DFT results

NaLiIn2Cl4 [P1, triclinic] | r2SCAN+rVV10 | electron density of states mass: 0.47 m_e | effective density of conduction states at 300 K: 8.2e+18 per cm³ | distance to the next conduction band: 1.46 eV | hole mass: 0.44 m_e | hole density of states mass: 0.60 m_e | effective density of valence states at 300 K: 1.2e+19 per cm³
Ga2S3 [Imm2, orthorhombic] | r²SCAN | electron density of states mass: 0.28 m_e | effective density of conduction states at 300 K: 3.6e+18 per cm³ | distance to the next conduction band: 0.90 eV | hole mass: 1.1 m_e | hole density of states mass: 1.8 m_e | effective density of valence states at 300 K: 6.2e+19 per cm³
RbInVCl6 [P-31c] | r2SCAN+U+rVV10 | electron density of states mass: 1.1 m_e | effective density of conduction states at 300 K: 2.8e+19 per cm³ | distance to the next conduction band of its spin: 0.03 eV | hole density of states mass: 20 m_e | effective density of valence states at 300 K: 2.2e+21 per cm³ | distance to the next valence band of its spin: 0.00 eV
Li2Ba2BiP [P-6m2, hexagonal] | r2SCAN+rVV10 | electron density of states mass: 1.2 m_e | effective density of conduction states at 300 K: 3.3e+19 per cm³ | distance to the next conduction band: 0.32 eV | hole mass: 0.42 m_e | hole density of states mass: 0.69 m_e | effective density of valence states at 300 K: 1.4e+19 per cm³